Computed values

| compound | space group | system | theory | hole effective mass (harmonic mean over directions) [m₀] |
|---|---|---|---|---|
| Li2O | Fm-3m | +1% biaxial strain in the (001) plane | mBJ | 1.764 |